Within rev-vdW-DF2, Hf(HN(CH3)2)(N(CH3)2)3(NH2) adsorbed on Hf/N-terminated HfN(100) (remark: the program warned about an electronic state) is found to have a shortest Hf-N distance (adsorbate Hf, surface N) of 2.15 Å, a nearest-neighbor distance from adsorbate Hf to surface Hf of 3.11 Å, a shortest N-Hf distance (adsorbate N, surface Hf) of 2.28 Å, a length of the longest Hf-N bond within the adsorbed species of 2.48 Å and a length of the longest C-N bond within the adsorbed species of 1.48 Å.